First-principles data

Task: estimate the r²SCAN result for Mn3CuTe3Br (space group P6_3/mmc, no. 194).
Answer: E_f -0.49 eV per atom